DFT results

According to r²SCAN, NpIn₂Ca₃N₆ [C2/m] has a theoretical bandgap energy of 1.89 eV.